DFT results

formula & case & functional & remark & vacuum-referenced VBM of the slab's upper half [eV] & CBM of the slab's upper half vs. vacuum [eV] \\
\hline
clean AlN(10-10) surface after uptake of 8.6 F atoms/nm² & surface unit cell of 0.93 nm² & r2SCAN+rVV10 & a rebuilt layer, which a real surface needn't reach & -6.88 & -3.06 \\
F-containing amorphous HfO2 (restructured, HF uptake of 5.0 molecules nm⁻²) & surface unit cell of 1.20 nm² & HSE06//r2SCAN+rVV10 & a rebuilt layer, which a real surface needn't reach; one patch of a glass that a learned potential made & -9.09 & -2.73 \\
NH2/NH-terminated a-Si3N4 with 3.4 HF/nm² adsorbed (rearranged structure) & surface unit cell of 1.16 nm² & r2SCAN+rVV10 & a rebuilt layer, which a real surface needn't reach; one patch of a glass that a learned potential made & -5.57 & -0.95 \\
rearranged F-bearing amorphous Al2O3 surface in which 2.7 O atoms per nm² have each been replaced by 2 F & surface unit cell of 1.11 nm² & r2SCAN+rVV10 & one patch of a glass that a learned potential made & -9.10 & -3.38 \\
initially bare monoclinic ZrO2 (-111) surface at a HBr coverage of 6.8 nm⁻² & surface unit cell of 1.33 nm² & HSE06//r2SCAN+rVV10 & a rebuilt layer, which a real surface needn't reach & -7.73 & -4.23 \\
hydroxylated wurtzite ZnO(0001), with 5.6 bridging OH per nm² & surface unit cell of 1.08 nm² & HSE06//r2SCAN+rVV10 & the polar slab has an unscreened field & -5.00 & -2.15 \\
initially bare (110)-oriented rutile TiO2 after replacement of 3.5 × 10¹⁴ O atoms/cm² with 2 Br per atom removed & surface unit cell of 1.15 nm² & HSE06//r2SCAN+rVV10 & sensitive to the slab's thickness & -7.75 & -5.50 \\
rearranged form of amorphous SiO2 with free OH & surface unit cell of 1.45 nm² & HSE06//r2SCAN+rVV10 & one patch of a glass that a learned potential made & -9.20 & -1.76 \\